Computed values

According to r2SCAN+D3(BJ)-ATM+SOC, neutral V_Zr in hexagonal Zr3Ta2Ge3 (space group P63/mcm) (32 atoms/cell) has a density of states within about 0.4 eV of the Fermi energy of 0.443 states/eV per atom.
At the DFT (LDA) level, Sc_Hf (site 4 of 4) in monoclinic Hf7TiC8 (space group C2/m) (x_Sc = 14.3%) shows a density of states within about 0.4 eV of the Fermi energy of 0.195 states/eV per atom.